Calculated properties

Hg₃CdSn₄S₈ (space group P3̄m1, no. 164) by vdW-DF-C09 (remark: doubtful: it includes the strain energy of another functional's geometry) -> energy relative to the composition-weighted average of SnHgS₂ and SnCdS₂ in their P3̄m1 forms 81.27 meV atom⁻¹